Computed values

MACE-MPA-0 (machine-learned potential) run on ZnReTaMg (F4̄3m) finished: minimum optical phonon frequency ω_min at the Γ point (imaginary modes negative) = 130.2 cm⁻¹
PBEsol run on TaLuO₄ (P4̄m2), P = 5 GPa finished: minimum optical phonon frequency ω_min at the Γ point (imaginary modes negative) = -135.8 cm⁻¹
SevenNet-l3i5+D3(BJ) (machine-learned potential) run on MoWS₂Se₂ (Pm), (001) in-plane biaxial strain of -4.5%, no out-of-plane cell relaxation finished: minimum optical phonon frequency ω_min at the Γ point (imaginary modes negative) = 111.0 cm⁻¹
PET-MAD-S 1.6 (machine-learned potential) run on InSc₃N₄ (P4/mmm), +2% axial strain along [100] at fixed cross-section finished: minimum optical phonon frequency ω_min at the Γ point (imaginary modes negative) = 126.0 cm⁻¹